First-principles data

rhombohedral Sb2Te3 (R-3m), Re on Sb's site by r²SCAN+rVV10 -> distance from the Re atom to its nearest neighbour, Te (charge +1) 2.74 Å, displacement of the Re atom from the lattice site (charge +1) 0.25 Å, distance from the Re atom to its nearest neighbour, Te (charge 0) 2.69 Å, displacement of the Re atom from the lattice site (charge 0) 0.22 Å, distance from the Re atom to its nearest neighbour, Te (charge -1) 2.67 Å, displacement of the Re atom from the lattice site (charge -1) 0.19 Å